Computed values

| compound | symmetry | system | method | remark | result |
|---|---|---|---|---|---|
| IrAl3 | P63/mmc | Cd substituting for Ir, 5.56% Cd | HISS | doubtful: the cells may differ in a second way, such as a distortion that only some of them made, so their differences needn't come from the stated change | density of states within about 0.4 eV of the Fermi level 0.114 states/eV per atom |
| AuLaSi3Y | Fmmm, #69 | Zn_Au, on 1 of 4 sublattice sites | r2SCAN | - | density of states within about 0.4 eV of the Fermi level 0.330 states/eV per atom |
| Ge3LaPt6Si | P-6m2, #187 | Au_Pt (11-fold site), on 1 of 18 sublattice sites | HSE06 | - | density of states within about 0.4 eV of the Fermi level 0.309 states/eV per atom |
| Ti2Mo4Si5 | C2/c | - | r2SCAN+SOC | - | density of states within about 0.4 eV of the Fermi level 0.583 states/eV per atom |
| FeMnNiPt | Imm2, #44 | neutral V_Pt, 32-atom supercell | PBEsol | - | density of states within about 0.4 eV of the Fermi level 1.284 states/eV per atom; spin polarisation near the Fermi level -1.82 %; net spin moment of the cell 2.036 μB; largest spin moment on one atom 3.035 μB |
| AuMn2S4 | Fd-3m, #227 | - | r2SCAN | - | density of states within about 0.4 eV of the Fermi level 0.389 states/eV per atom; spin polarisation near the Fermi level 91.53 %; largest spin moment on one atom 3.702 μB |
| La3Pt2Si4 | C2/m | neutral La-on-Pt antisite, 27-atom cell | AM05 | - | density of states within about 0.4 eV of the Fermi level 0.585 states/eV per atom |
| Ca2Cu3Ge4Zn | P-4m2, #115 | neutral Ca_Cu (4-fold site), 30-atom supercell | r2SCAN | - | density of states within about 0.4 eV of the Fermi level 0.307 states/eV per atom |
| C15 Fe2Zr | - | neutral V_Zr, 24-atom supercell | LDA | - | density of states within about 0.4 eV of the Fermi level 1.057 states/eV per atom; spin polarisation near the Fermi level -9.82 %; net spin moment of the cell 23.57 μB; largest spin moment on one atom 1.869 μB |
| CuMg5Zn4 | P4/mmm, #123 | neutral V_Cu, 40-atom supercell | PBEsol | - | density of states within about 0.4 eV of the Fermi level 0.306 states/eV per atom |
| Zr4Ti3N7 | P-1 | neutral Zr-on-Ti antisite (site 1 of 2), 28-atom cell | HISS | - | density of states within about 0.4 eV of the Fermi level 0.300 states/eV per atom |
| Al4CuIrRu2 | P4/mmm, #123 | neutral V_Ir, 32-atom supercell | r2SCAN | - | density of states within about 0.4 eV of the Fermi level 0.288 states/eV per atom |
| Ti2Ir2SiGe | P-6m2 | - | r2SCAN | - | density of states within about 0.4 eV of the Fermi level 0.635 states/eV per atom; shear modulus (Hill average) 86.25 GPa; Young's modulus (Hill average) 228.3 GPa; elastic constant C11 396.5 GPa; elastic constant C12 244.5 GPa; elastic constant C13 87.73 GPa |
| Pt5SbSr | P-1, #2 | - | v2-sregTM | - | density of states within about 0.4 eV of the Fermi level 0.625 states/eV per atom |
| Fe5MnNi3Pd | P4mm, #99 | Al_Ni (site 2 of 3), 16.7% Al-doped | PBEsol | doubtful | density of states within about 0.4 eV of the Fermi level 0.934 states/eV per atom; spin polarisation near the Fermi level -18.82 %; net spin moment of the cell 23.12 μB; largest spin moment on one atom 2.705 μB |
| GeSbV6 | Pm-3, #200 | P_Sb, on 1 of 4 sublattice sites | r2SCAN+SOC | - | density of states within about 0.4 eV of the Fermi level 1.000 states/eV per atom |